33R-SiC, +1.6% uniaxial strain parallel to [0001] | PBEsol | electron effective mass m* 0.49 m0 [measured: unstrained SiC (α, wurtzite, P63mc): electron mass = 0.6 m_e]